DFT results

(100)-oriented monoclinic Na2Tl3Br5 surface (space group C2/m, #12), film 12.7 angstroms in thickness | HSE03 | E_vac − E_CBM: 2.73 eV
Ti5In2Sn (space group I4/mmm), (100) surface, 10.3 Å film | HISS | electron work function: 4.30 eV